First-principles data

pyrophyllite dehydroxylate (Al2O11Si4), uniaxial strain ε = +1.5% along [010] / rVV10 / minimum optical phonon frequency ω_min at the Γ point (imaginary modes negative): 86.42 cm-1
bismuth dioxide (BiO2) (C2/c, No. 15) / PBEsol / minimum optical phonon frequency ω_min at the Γ point (imaginary modes negative): 51.53 cm-1 / orientationally averaged electronic relative permittivity εr,∞: 7.425 / mean long-wavelength refractive index: 2.725
CdI2-type silicon disulfide (P-3m1, No. 164) / optB88-vdW / minimum optical phonon frequency ω_min at the Γ point (imaginary modes negative): 229.3 cm-1
hafnium diantimonide (HfSb2) (P4/nmm, No. 129), shear strain of +4.5% between the [110] and [001] directions / PET-OMAD-S (machine-learned potential) / minimum optical phonon frequency ω_min at the Γ point (imaginary modes negative): 67.02 cm-1